Computed values

W2CoCu (Pmm2) by PET-OMat-S (machine-learned potential) (remark: without LO-TO splitting) → maximum zone-center phonon frequency (no LO-TO splitting) 241 cm⁻¹